Computed values

crystal & space group & system & theory & remark & ¹⁷⁷Hf A-tensor eigenvalue of smallest magnitude [MHz] & hafnium-177 hyperfine interaction tensor eigenvalue with the middle absolute value [MHz] & ¹⁷⁷Hf principal hyperfine coupling constant (largest in magnitude) [MHz] \\
\hline
HfO2 & Pca21 & vacancy on the O sublattice, charge -1, spin 1/2, on the O site with 4 Hf at a mean 2.18 Å, about C1 symmetry, nucleus: Hf with 6 O at 2.04 to 2.23 Å, 3.38 Å from the atom with the most spin & hybrid DFT (HSE06) & hardly checked against measurements for such a metal; the electron may be partly the host's own; the orbital term is left out, and may be large; the isotropic part lacks core polarization & 66.8 & 70.5 & 85.3 \\